With r2SCAN ΔSCF on r2SCAN+rVV10 geometries, we obtain for a surface Hf atom (bonded to 6 O, and to C of the adsorbate; 1.6 Å below the adsorbate-free surface's top heavy atom) beside intact adsorbed RuCp2 on hydroxylated monoclinic HfO2 (-111) facet with 2.3 terminal OH and 2.3 μ-OH groups per nm² (adsorbed at a surface density of 0.76 × 10¹⁴ per cm²) (remark: its lab check passed, but had no case like this; its calibration, in a metal, may not carry over; less sure, as electrons probably drifted into a level that the hole pulls down; less sure for a transition metal in a compound) a core-level Hf 4f7/2 binding energy (from the vacuum level of the adsorbate-free surface, calibrated to one measured line) of 21.54 eV.